First-principles data

* amorphous InGaZnO4 of low density (5.53 g/cm³), 7 non-hydroxyl O atoms (those within 4 Å of the defect) at interstitial H (charge +1; as a hydroxyl; nearest metals In at 2.7 Å, In at 2.7 Å, Ga at 2.9 Å, In at 3.6 Å and Ga at 4.0 Å): r2SCAN meta-GGA (remark: not checked against measurements; a learned potential made the glass; without the cell's charged background, about 0.2 eV higher per unit of positive charge) average initial-state O 1s core-level binding energy shift relative to the same atoms in the defect-free structure 0.10 eV